Calculated properties

Within r2SCAN, ordered InP<sub>0.25</sub>As<sub>0.25</sub>Sb<sub>0.5</sub>(11-20) surface in P3m1 (t<sub>film</sub> = 6.6 Å) is found to have an EA of 4.16 eV. Within LDA, Ag1 Al1 O2(100) surface in Pna2<sub>1</sub> (t<sub>film</sub> = 8.0 Å) is found to have an EA of 4.87 eV. stannite CuZn<sub>2</sub>InS<sub>4</sub>(100) surface in I-42m (t<sub>film</sub> = 13.6 Å) was studied in r2SCAN+D3(BJ)-ATM+SOC, where its EA equals 3.68 eV. A freestanding sheet of Al1 Ge2 O6 Ta1 was studied in PBEsol, where its EA equals 3.09 eV.